Formula  Symmetry  Case  Functional  Remark  top zone-centre optical mode [cm^-1]  experiment
Al2BP2As  I-4m2  -  DFT-PBEsol  without LO-TO splitting  628  -
rutile VO$_{2}$  P4$_{2}$/mnm  pressure: 10 GPa  DFT-r2SCAN  without LO-TO splitting  704  VO2 (low-temperature phase, P21/c) at ambient pressure: highest zone-centre phonon = 710 cm⁻¹ (infrared-active, E perpendicular to a_m, infrared spectroscopy)
Ta2MoAu  Fm-3m  -  DFT-r2SCAN  without LO-TO splitting  205  -
trigonal TaPt$_{2}$S$_{3}$Se$_{3}$  P3m1  uniaxial ε_[1$\bar{1}$00] = -2.4%, ε$_{⊥}$ = 0  r2SCAN+D3(BJ)  without LO-TO splitting  347  -
hexagonal Na$_{3}$Ba$_{3}$AsSb$_{2}$  P$\bar{6}$2m  -  PET-OMat-S (machine-learned potential)  without LO-TO splitting  166  -
ZrSi2-type HfGe$_{2}$  -  uniaxial ε_[001] = +2%, ε$_{⊥}$ = 0  MACE-MPA-0 (machine-learned potential)  without LO-TO splitting  201  -
RhCu2  P-62m  -  MACE-MPA-0 (machine-learned potential)  without LO-TO splitting  227  -
TlLaTe2  R3m  -  PET-MAD-S 1.6 (machine-learned potential)  without LO-TO splitting  120  -
CsAgPo  P4/nmm  -  PET-MAD-S 1.6 (machine-learned potential)  without LO-TO splitting  89  -
Hf5Ni  P4/mmm  on the lattice of Hf5Pd  MACE-MPA-0 (machine-learned potential)  without LO-TO splitting  120  -
trigonal Hf$_{3}$PtS$_{3}$Se$_{5}$  P3m1  biaxial ε$_{∥}$ = +1%, (0001) plane  rVV10  without LO-TO splitting  296  -
orthorhombic GeS$_{2}$  Fdd2  uniaxial strain ε = -0.8% along [010]  PET-OMAD-S (machine-learned potential)  without LO-TO splitting  423  -